Calculated properties

Task: estimate the r²SCAN on HSE06 geometries result for the vacancy-H pair (V(P)–Hᵢ) in zinc-blende GaP (space group F4̄3m) (charge +1, spin 1/2, about Cs symmetry, nucleus: P with 4 Ga at 2.34 to 2.36 Å, 2.34 Å from the atom with the most spin) (remark: this charge is never the stable one; the isotropic part lacks core polarization).
Answer: A_iso(³¹P) 113 MHz and anisotropic part of the ³¹P hyperfine tensor, (A∥ − a_iso)/2 20.4 MHz